| Compound | Symmetry | Method | Absorption of a small sphere in water (400 to 700 nm) [μm²/μm³] | Absorption of a small sphere in water (700 to 1350 nm) [μm²/μm³] |
|---|---|---|---|---|
| Li₅Cu₄P₆ | Immm | r2SCAN | 9.5 | 17 |